First-principles data

Q: What does r²SCAN give for SrCuIn (P21/m)?
A: The V_zz at the Sr nucleus is 3.24 ×10²¹ V/m², the asymmetry parameter η of the Sr EFG tensor is 0.62, the unsigned quadrupole coupling constant (QCC) of Sr is 23.9 MHz, the highest nuclear quadrupole resonance frequency of strontium is 3.85 MHz, the V_zz at the Cu nucleus is 5.48 ×10²¹ V/m² and the asymmetry parameter η of the Cu EFG tensor is 0.08.

Task: estimate the r²SCAN result for TaNbGe4 (#12).
Answer: V_zz at the Ta nucleus 4.37 ×10²¹ V/m², asymmetry parameter η of the Ta EFG tensor 0.07, unsigned quadrupole coupling constant (QCC) of Ta 335 MHz, highest nuclear quadrupole resonance frequency of tantalum 71.8 MHz, V_zz at the Nb nucleus 2.17 ×10²¹ V/m² and asymmetry parameter η of the Nb EFG tensor 0.06

Q: What does r2SCAN+rVV10 give for AuRhBr4 (#15)?
A: The V_zz at the Rh nucleus is 2.24 ×10²¹ V/m² and the asymmetry parameter η of the Rh EFG tensor is 0.11.

Q: What does r2SCAN+rVV10 give for C12H13BN8 (#4)?
A: The V_zz at the B nucleus is 0.31 ×10²¹ V/m², the asymmetry parameter η of the B EFG tensor is 0.36, the unsigned quadrupole coupling constant (QCC) of B is 0.306 MHz and the highest nuclear quadrupole resonance frequency of boron is 0.156 MHz.

Task: estimate the r²SCAN result for ScPdPt6 (#123).
Answer: V_zz at the Sc nucleus -0.91 ×10²¹ V/m², asymmetry parameter η of the Sc EFG tensor 0.00, unsigned quadrupole coupling constant (QCC) of Sc 4.82 MHz, highest nuclear quadrupole resonance frequency of scandium 1.03 MHz, V_zz at the Pd nucleus -4.62 ×10²¹ V/m² and asymmetry parameter η of the Pd EFG tensor 0.00

Task: estimate the r²SCAN result for Ta6CoAs2 (P-62m).
Answer: V_zz at the Co nucleus -4.31 ×10²¹ V/m², asymmetry parameter η of the Co EFG tensor 0.00, unsigned quadrupole coupling constant (QCC) of Co 43.8 MHz, highest nuclear quadrupole resonance frequency of cobalt 9.38 MHz, V_zz at the As nucleus 0.16 ×10²¹ V/m² and asymmetry parameter η of the As EFG tensor 0.00

Q: What does r²SCAN give for NiZr3S6 (#148)?
A: The V_zz at the S nucleus is 4.03 ×10²¹ V/m², the asymmetry parameter η of the S EFG tensor is 0.43, the unsigned quadrupole coupling constant (QCC) of S is 6.77 MHz and the highest nuclear quadrupole resonance frequency of sulfur is 3.49 MHz.

Q: What does r²SCAN give for ScMg2 (#63)?
A: The V_zz at the Sc nucleus is -0.80 ×10²¹ V/m², the asymmetry parameter η of the Sc EFG tensor is 0.49, the unsigned quadrupole coupling constant (QCC) of Sc is 4.24 MHz and the highest nuclear quadrupole resonance frequency of scandium is 0.885 MHz.

Q: What does r²SCAN give for Pd6In2Bi (#189)?
A: The V_zz at the In nucleus is 14.0 ×10²¹ V/m², the asymmetry parameter η of the In EFG tensor is 0.00, the unsigned quadrupole coupling constant (QCC) of In is 261 MHz, the highest nuclear quadrupole resonance frequency of indium is 43.5 MHz, the V_zz at the Bi nucleus is 27.3 ×10²¹ V/m² and the asymmetry parameter η of the Bi EFG tensor is 0.00.

Task: estimate the r2SCAN+rVV10 result for Rb2BaSnSb2 (#26).
Answer: V_zz at the Ba nucleus 12.6 ×10²¹ V/m², asymmetry parameter η of the Ba EFG tensor 0.26, unsigned quadrupole coupling constant (QCC) of Ba 72.1 MHz, highest nuclear quadrupole resonance frequency of barium 36.4 MHz, V_zz at the Sn nucleus -14.4 ×10²¹ V/m² and asymmetry parameter η of the Sn EFG tensor 0.26

Q: What does r²SCAN give for ScNi2 (#227)?
A: The V_zz at the Sc nucleus is 0.00 ×10²¹ V/m², the V_zz at the Ni nucleus is -4.06 ×10²¹ V/m², the asymmetry parameter η of the Ni EFG tensor is 0.00, the unsigned quadrupole coupling constant (QCC) of Ni is 15.9 MHz and the highest nuclear quadrupole resonance frequency of nickel is 7.96 MHz.

Q: What does r2SCAN+rVV10 give for TlSrBr2Cl (#63)?
A: The V_zz at the Br nucleus is -4.60 ×10²¹ V/m², the asymmetry parameter η of the Br EFG tensor is 0.14, the unsigned quadrupole coupling constant (QCC) of Br is 34.4 MHz, the highest nuclear quadrupole resonance frequency of bromine is 17.2 MHz, the V_zz at the Cl nucleus is -0.94 ×10²¹ V/m² and the asymmetry parameter η of the Cl EFG tensor is 0.12.

Q: What does r2SCAN+rVV10 give for HfTeS (P3m1)?
A: The V_zz at the S nucleus is -0.15 ×10²¹ V/m², the asymmetry parameter η of the S EFG tensor is 0.00, the unsigned quadrupole coupling constant (QCC) of S is 0.250 MHz and the highest nuclear quadrupole resonance frequency of sulfur is 0.125 MHz.

Task: estimate the r²SCAN result for LaRhPtGa2 (#129).
Answer: V_zz at the La nucleus 1.91 ×10²¹ V/m², asymmetry parameter η of the La EFG tensor 0.00, unsigned quadrupole coupling constant (QCC) of La 9.50 MHz, highest nuclear quadrupole resonance frequency of lanthanum 2.04 MHz, V_zz at the Rh nucleus -5.16 ×10²¹ V/m² and asymmetry parameter η of the Rh EFG tensor 0.00

Task: estimate the r2SCAN+rVV10 result for C4H8I2N4Zn (#14).
Answer: V_zz at the Zn nucleus 1.12 ×10²¹ V/m², asymmetry parameter η of the Zn EFG tensor 0.64, unsigned quadrupole coupling constant (QCC) of Zn 3.30 MHz and highest nuclear quadrupole resonance frequency of zinc 0.926 MHz

Task: estimate the r²SCAN result for Y3Ni4Ga2 (#12).
Answer: V_zz at the Ga nucleus 9.54 ×10²¹ V/m², asymmetry parameter η of the Ga EFG tensor 0.22, unsigned quadrupole coupling constant (QCC) of Ga 39.5 MHz and highest nuclear quadrupole resonance frequency of gallium 19.9 MHz

Task: estimate the r²SCAN result for SrAg2GaAl (#129).
Answer: V_zz at the Sr nucleus 1.46 ×10²¹ V/m², asymmetry parameter η of the Sr EFG tensor 0.00, unsigned quadrupole coupling constant (QCC) of Sr 10.8 MHz, highest nuclear quadrupole resonance frequency of strontium 1.79 MHz, V_zz at the Ga nucleus -4.48 ×10²¹ V/m² and asymmetry parameter η of the Ga EFG tensor 0.00

Q: What does r²SCAN give for Y4Cu6MnS10 (#2)?
A: The V_zz at the Mn nucleus is -2.30 ×10²¹ V/m², the asymmetry parameter η of the Mn EFG tensor is 0.24, the unsigned quadrupole coupling constant (QCC) of Mn is 18.4 MHz and the highest nuclear quadrupole resonance frequency of manganese is 5.45 MHz.

Q: What does r2SCAN+rVV10 give for LaAu2Bi (P63/mmc)?
A: The V_zz at the La nucleus is 0.75 ×10²¹ V/m², the asymmetry parameter η of the La EFG tensor is 0.00, the unsigned quadrupole coupling constant (QCC) of La is 3.72 MHz, the highest nuclear quadrupole resonance frequency of lanthanum is 0.797 MHz, the V_zz at the Bi nucleus is -53.6 ×10²¹ V/m² and the asymmetry parameter η of the Bi EFG tensor is 0.00.

Task: estimate the r2SCAN+U result for SrFe3(PO4)3 (Imma).
Answer: V_zz at the Sr nucleus 5.69 ×10²¹ V/m², asymmetry parameter η of the Sr EFG tensor 0.37, unsigned quadrupole coupling constant (QCC) of Sr 42.0 MHz and highest nuclear quadrupole resonance frequency of strontium 6.91 MHz

Q: What does r²SCAN give for TiTa5Sn2 (#115)?
A: The V_zz at the Ti nucleus is -2.02 ×10²¹ V/m², the asymmetry parameter η of the Ti EFG tensor is 0.00, the unsigned quadrupole coupling constant (QCC) of Ti is 12.1 MHz, the highest nuclear quadrupole resonance frequency of titanium is 2.59 MHz, the V_zz at the Sn nucleus is -0.30 ×10²¹ V/m² and the asymmetry parameter η of the Sn EFG tensor is 0.97.

Task: estimate the r²SCAN result for Y4RhIr (C2/c).
Answer: V_zz at the Rh nucleus 10.6 ×10²¹ V/m² and asymmetry parameter η of the Rh EFG tensor 0.63

Q: What does r²SCAN give for chalcopyrite BeSiAs2?
A: The V_zz at the Be nucleus is 0.00 ×10²¹ V/m², the V_zz at the Si nucleus is 0.103 ×10²¹ V/m², the asymmetry parameter η of the Si EFG tensor is 0.00, the V_zz at the As nucleus is -17.3 ×10²¹ V/m², the asymmetry parameter η of the As EFG tensor is 0.71 and the unsigned quadrupole coupling constant (QCC) of As is 130 MHz.

Task: estimate the r2SCAN+U result for YbCrO3 (#62).
Answer: V_zz at the Cr nucleus 0.46 ×10²¹ V/m², asymmetry parameter η of the Cr EFG tensor 0.35, unsigned quadrupole coupling constant (QCC) of Cr 1.68 MHz and highest nuclear quadrupole resonance frequency of chromium 0.857 MHz